| crystal | system | method | remark | bond dissociation energy at 0 K [eV] |
|---|---|---|---|---|
| gas-phase dissociation Hf(NH2)(NMe2) → Hf(NH2) + NMe2 | - | PBE0-D3(BJ)//ωB97X-D3(BJ) | not checked against measurements | 3.84 |
| gas-phase diatomic AgCl dissociating to Ag + Cl | - | PBE0-D3(BJ)//ωB97X-D3(BJ) | not checked against measurements | 3.10 |
| the gas-phase dissociation RuEt → Ru + C2H5 | - | CCSD(T)//ωB97X-D3(BJ) | not checked against measurements; a species has a lower, rearranged form; an atom's spin-orbit lowering may be too small | 2.11 |
| CH$_2$F → CH$_2$ + F (gas phase) | - | B2GP-PLYP-D3(BJ)//ωB97X-D3(BJ) | not checked against measurements | 5.09 |
| the gas-phase dissociation SiHFI → SiHI + F | - | B2GP-PLYP-D3(BJ)//ωB97X-D3(BJ) | not checked against measurements | 5.07 |
| MoFCl$_2$ → MoCl$_2$ + F (gas phase) | - | ωB97M-V//ωB97X-D3(BJ) | not checked against measurements | 5.22 |
| gas-phase dissociation MoO2Cl(OiPr) → MoO2Cl + OiPr | - | PBE0-D3(BJ)//ωB97X-D3(BJ) | not checked against measurements | 4.21 |
| WO$_2$I$_2$ → WO$_2$I + I (gas phase) | - | B2GP-PLYP-D3(BJ)//ωB97X-D3(BJ) | not checked against measurements | 3.52 |
| the gas-phase dissociation SnCl(NH2)3 → SnCl(NH2)2 + NH2 | - | ωB97M-V//ωB97X-D3(BJ) | not checked against measurements | 3.10 |
| Y–OH bond cleavage in gas-phase Y(OH) | - | B2GP-PLYP-D3(BJ)//ωB97X-D3(BJ) | not checked against measurements; an atom's spin-orbit lowering may be too small | 5.67 |
| removal of CO from gaseous Mo(C$_4$H$_6$)(CO)$_3$ to leave Mo(C$_4$H$_6$)(CO)$_2$ | ligand: butadiene | B2GP-PLYP-D3(BJ)//ωB97X-D3(BJ) | not checked against measurements | 1.97 |
| gas-phase dissociation MoCl3(NEtMe) → MoCl2(NEtMe) + Cl | - | PBE0-D3(BJ)//ωB97X-D3(BJ) | not checked against measurements | 3.44 |
| the gas-phase dissociation InEtCl2 → InEtCl + Cl | - | r2SCAN-D4//ωB97X-D3(BJ) | not checked against measurements | 3.82 |
| the gas-phase dissociation Sb(iPr)Cl2 → Sb(iPr)Cl + Cl | - | ωB97M-V//ωB97X-D3(BJ) | not checked against measurements | 3.47 |
| gas-phase dissociation SnMe(OH) → Sn(OH) + CH3 | - | PBE0-D3(BJ)//ωB97X-D3(BJ) | not checked against measurements | 2.40 |
| removal of CO from gaseous Fe(CO)$_2$(NO)$_2$ to leave Fe(CO)(NO)$_2$ | - | B2GP-PLYP-D3(BJ)//ωB97X-D3(BJ) | not checked against measurements | 1.00 |
| gas-phase dissociation SnMeF3 → SnMeF2 + F | - | PBE0-D3(BJ)//ωB97X-D3(BJ) | not checked against measurements | 4.71 |
| IrO(OH) → Ir(OH) + O (gas phase) | - | ωB97M-V//ωB97X-D3(BJ) | not checked against measurements; unsure, as CCSD(T) disagrees; includes a large, rough spin-orbit shift | 5.56 |
| gas-phase dissociation Y(OMe)2 → Y(OMe) + OCH3 | - | ωB97M-V//ωB97X-D3(BJ) | not checked against measurements | 4.27 |
| TeOCl → TeCl + O (gas phase) | - | B2GP-PLYP-D3(BJ)//ωB97X-D3(BJ) | not checked against measurements | 3.55 |
| SiOFBr → SiFBr + O (gas phase) | - | PBE0-D3(BJ)//ωB97X-D3(BJ) | not checked against measurements | 5.27 |
| Si$_2$Br$_6$(g) dissociating to SiBr$_3$(g) + SiBr$_3$(g) | parent molecule: hexabromodisilane | r2SCAN-D4//ωB97X-D3(BJ) | not checked against measurements | 2.83 |
| gas-phase dissociation nPrCOOH → nPr + HOCO | parent molecule: butyric acid | ωB97M-V//ωB97X-D3(BJ) | not checked against measurements | 4.05 |
| gas-phase dissociation Co(MeCp)H → CoH + MeCp | - | r2SCAN-D4//ωB97X-D3(BJ) | not checked against measurements | 3.18 |
| the gas-phase dissociation B(OMe)2 → B(OMe) + OCH3 | - | r2SCAN-D4//ωB97X-D3(BJ) | not checked against measurements | 3.77 |
| the gas-phase dissociation AsCl2(OEt) → AsCl2 + OEt | - | r2SCAN-D4//ωB97X-D3(BJ) | not checked against measurements; a structure keeps a stray imaginary mode | 2.97 |
| the gas-phase dissociation CCl2Br → CClBr + Cl | - | ωB97M-V//ωB97X-D3(BJ) | not checked against measurements | 2.91 |
| gas-phase dissociation c-C4F7 → C4F6 (SMILES FC1(F)[C]C(F)(F)C1(F)F) + F | parent molecule: heptafluorocyclobutyl radical | B2GP-PLYP-D3(BJ)//ωB97X-D3(BJ) | not checked against measurements | 5.19 |
| gas-phase diatomic IrF dissociating to Ir + F | - | CCSD(T)//ωB97X-D3(BJ) | not checked against measurements; includes a large, rough spin-orbit shift | 4.02 |
| gas-phase dissociation SiH(OEt)3 → Si(OEt)3 + H | - | ωB97M-V//ωB97X-D3(BJ) | not checked against measurements | 4.18 |
| gas-phase dissociation HiPr-fmd → iPr-fmd + H | parent molecule: N,N'-diisopropylformamidine | PBE0-D3(BJ)//ωB97X-D3(BJ) | not checked against measurements | 3.95 |
| the gas-phase dissociation CF3COOH → CF3CO2 + H | parent molecule: trifluoroacetic acid | CCSD(T)//ωB97X-D3(BJ) | not checked against measurements | 4.82 |